Cr<sub>4</sub>TaTi (F-43m), zirconium-for-titanium substitution (Zr<sub>Ti</sub>), 1 in 4
functional: HSEsol
mean density of states in a window of roughly ±0.4 eV centred on E<sub>F</sub>: 0.407 states/eV per atom

BaIr2 (P4332)
functional: HSE03
mean density of states in a window of roughly ±0.4 eV centred on E<sub>F</sub>: 0.538 states/eV per atom

Au7GaSn2Sb2 (I4/mmm), neutral Sn-on-Au antisite (6-fold site), 24-atom cell
functional: SOGGA
mean density of states in a window of roughly ±0.4 eV centred on E<sub>F</sub>: 0.443 states/eV per atom

Pd<sub>2</sub>YSb (P6<sub>3</sub>/mmc), neutral boron interstitial defect (B<sub>i</sub>), 32-atom cell
functional: HSE06 hybrid DFT
mean density of states in a window of roughly ±0.4 eV centred on E<sub>F</sub>: 0.374 states/eV per atom

GaNi<sub>4</sub>La<sub>2</sub>Si<sub>3</sub> (P-4m2), neutral gallium-on-nickel antisite (Ga<sub>Ni</sub>) (site 2 of 3), 30-atom cell
functional: r2SCAN meta-GGA
mean density of states in a window of roughly ±0.4 eV centred on E<sub>F</sub>: 0.584 states/eV per atom

Ni<sub>5</sub>Pd<sub>2</sub>Co<sub>3</sub> (Cm), neutral vacancy on the palladium sublattice (V<sub>Pd</sub>) (next to 2 Co, 6 Ni and 5 Pd), 30-atom cell
functional: HSE06 hybrid DFT
remark: doubtful: the cells may be in different spin or electronic states, so their differences needn't come from the stated change
mean density of states in a window of roughly ±0.4 eV centred on E<sub>F</sub>: 0.307 states/eV per atom
spin polarisation near the Fermi level: -25.54 %
total spin moment m<sub>s</sub> of the cell: 32.98 μ_B
max. atomic spin moment m<sub>s</sub>: 2.340 μ_B

gamma-Nb<sub>4</sub>N<sub>3</sub>, cobalt-for-niobium substitution (Co<sub>Nb</sub>) (4-fold site), 25% Co
functional: LDA (VWN)
mean density of states in a window of roughly ±0.4 eV centred on E<sub>F</sub>: 0.709 states/eV per atom

Sn<sub>2</sub>CuAu (P3m1), antimony-for-tin substitution (Sb<sub>Sn</sub>) (site 1 of 8), 1 in 24
functional: DFT (PBEsol)
mean density of states in a window of roughly ±0.4 eV centred on E<sub>F</sub>: 0.349 states/eV per atom

SnGa<sub>4</sub>Pt<sub>3</sub>Sr<sub>2</sub> (P-4m2), calcium-for-strontium substitution (Ca<sub>Sr</sub>), 1 in 8
functional: HSE12s
mean density of states in a window of roughly ±0.4 eV centred on E<sub>F</sub>: 0.393 states/eV per atom

V<sub>2</sub>W<sub>2</sub>S<sub>5</sub>Te<sub>3</sub> (P3m1), antimony-for-tungsten substitution (Sb<sub>W</sub>) (next to 6 Te), 1 in 6
functional: HSE06+D3(BJ)
mean density of states in a window of roughly ±0.4 eV centred on E<sub>F</sub>: 0.225 states/eV per atom
spin polarisation near the Fermi level: 10.70 %
total spin moment m<sub>s</sub> of the cell: 5.755 μ_B
max. atomic spin moment m<sub>s</sub>: 1.185 μ_B

TiPd6In (P4/mmm), Nb substituting for Ti, 1 in 4
functional: WC
mean density of states in a window of roughly ±0.4 eV centred on E<sub>F</sub>: 0.411 states/eV per atom

Ti6CoSb2 (P-62m), neutral Sb vacancy, 27-atom cell
functional: DFT-LDA
mean density of states in a window of roughly ±0.4 eV centred on E<sub>F</sub>: 1.226 states/eV per atom

W<sub>2</sub>Ta<sub>2</sub>S<sub>3</sub>Se<sub>5</sub> (P3m1), neutral sulfur-on-tungsten antisite (S<sub>W</sub>) (site 2 of 2), 36-atom cell
functional: r2SCAN meta-GGA
mean density of states in a window of roughly ±0.4 eV centred on E<sub>F</sub>: 0.387 states/eV per atom

Nb<sub>4</sub>Ta<sub>4</sub>CN<sub>3</sub> (P3m1), tungsten-for-tantalum substitution (W<sub>Ta</sub>) (site 2 of 4), 1 in 16
functional: r2SCAN+SOC
mean density of states in a window of roughly ±0.4 eV centred on E<sub>F</sub>: 0.400 states/eV per atom

In<sub>3</sub>Au<sub>3</sub>Pd<sub>2</sub> (P31m), neutral gold-on-palladium antisite (Au<sub>Pd</sub>), 24-atom cell
functional: DFT (PBEsol)
mean density of states in a window of roughly ±0.4 eV centred on E<sub>F</sub>: 0.252 states/eV per atom

Mn<sub>4</sub>YLaSi<sub>4</sub> (P4/mmm), neutral silicon-on-manganese antisite (Si<sub>Mn</sub>), 30-atom cell
functional: DFT-LDA
mean density of states in a window of roughly ±0.4 eV centred on E<sub>F</sub>: 0.654 states/eV per atom
spin polarisation near the Fermi level: -18.40 %
total spin moment m<sub>s</sub> of the cell: 22.32 μ_B
max. atomic spin moment m<sub>s</sub>: 2.660 μ_B

AlPt<sub>4</sub>La<sub>2</sub>Si<sub>3</sub> (C222), germanium-for-silicon substitution (Ge<sub>Si</sub>) (4-fold site), 1 in 9
functional: DFT (PBEsol)
mean density of states in a window of roughly ±0.4 eV centred on E<sub>F</sub>: 0.539 states/eV per atom

Sn<sub>3</sub>Ge<sub>3</sub>Si<sub>2</sub> (Pm), antimony-for-tin substitution (Sb<sub>Sn</sub>) (next to 3 Ge and 1 Sn), 1 in 12
functional: DFT-LDA
remark: doubtful
mean density of states in a window of roughly ±0.4 eV centred on E<sub>F</sub>: 0.157 states/eV per atom

CoYGe (P4/nmm), neutral vacancy on the germanium sublattice (V<sub>Ge</sub>), 24-atom cell
functional: r2SCAN meta-GGA
mean density of states in a window of roughly ±0.4 eV centred on E<sub>F</sub>: 0.691 states/eV per atom

In<sub>2</sub>Cu<sub>2</sub>AgNi (P3m1), gold-for-silver substitution (Au<sub>Ag</sub>), 1 in 6
functional: r2SCAN+SOC
mean density of states in a window of roughly ±0.4 eV centred on E<sub>F</sub>: 0.332 states/eV per atom

YRuGa5 (P4/mmm), Ag substituting for Ru, 1 in 4
functional: DFT (PBEsol)
mean density of states in a window of roughly ±0.4 eV centred on E<sub>F</sub>: 0.329 states/eV per atom

Mo<sub>3</sub>W<sub>2</sub>Ta<sub>2</sub>P<sub>7</sub> (P3m1)
functional: r2SCAN meta-GGA
remark: doubtful
mean density of states in a window of roughly ±0.4 eV centred on E<sub>F</sub>: 0.342 states/eV per atom

TaSi<sub>2</sub> (P3<sub>1</sub>12), germanium-for-tantalum substitution (Ge<sub>Ta</sub>), 1 in 9
functional: r2SCAN+SOC
remark: doubtful: the average over energy may be far from the value at the Fermi level itself, and can even change the other way
mean density of states in a window of roughly ±0.4 eV centred on E<sub>F</sub>: 0.279 states/eV per atom

Sc<sub>2</sub>MgCSb (P4/mmm), neutral native carbon interstitial (C<sub>i</sub>), 30-atom cell
functional: DFT (PBEsol)
mean density of states in a window of roughly ±0.4 eV centred on E<sub>F</sub>: 0.369 states/eV per atom

Al<sub>2</sub>Mg<sub>6</sub>Ba (P4/mmm), gold-for-magnesium substitution (Au<sub>Mg</sub>) (14-fold site), 4.17% Au
functional: r2SCAN meta-GGA
mean density of states in a window of roughly ±0.4 eV centred on E<sub>F</sub>: 0.398 states/eV per atom

In<sub>2</sub>Cu<sub>4</sub>TiMg (P4/mmm), vanadium-for-titanium substitution, 1 in 4
functional: r2SCAN+SOC
mean density of states in a window of roughly ±0.4 eV centred on E<sub>F</sub>: 0.353 states/eV per atom

ZnCuHf<sub>4</sub> (P4/mcc)
functional: BEEF-vdW
mean density of states in a window of roughly ±0.4 eV centred on E<sub>F</sub>: 1.125 states/eV per atom

Al<sub>25</sub>Sc<sub>2</sub>Ti<sub>9</sub> (Immm), middle pair
functional: HSE12s
mean density of states in a window of roughly ±0.4 eV centred on E<sub>F</sub>: 0.444 states/eV per atom

AuLaSrGe (F-43m), aluminum-for-germanium substitution (Al<sub>Ge</sub>), 1 in 8
functional: SG4
mean density of states in a window of roughly ±0.4 eV centred on E<sub>F</sub>: 0.373 states/eV per atom

ZnCuAgGeTe<sub>4</sub> (I-4), lead-for-silver substitution (Pb<sub>Ag</sub>), 1 in 4
functional: r2SCAN meta-GGA
mean density of states in a window of roughly ±0.4 eV centred on E<sub>F</sub>: 0.246 states/eV per atom

Pd<sub>7</sub>W (I4/mmm), platinum-for-palladium substitution (Pt<sub>Pd</sub>) (next to 8 Pd and 4 W), 1 in 28
functional: DFT (PBEsol)
remark: doubtful: it relaxed to a cell whose proportions differ from the given one's by over 8%
mean density of states in a window of roughly ±0.4 eV centred on E<sub>F</sub>: 0.855 states/eV per atom

HfZr2C3 (I4/mmm), B substituting for C (next to 4 Hf and 2 Zr), 1 in 15
functional: DFT (PBEsol)
mean density of states in a window of roughly ±0.4 eV centred on E<sub>F</sub>: 0.187 states/eV per atom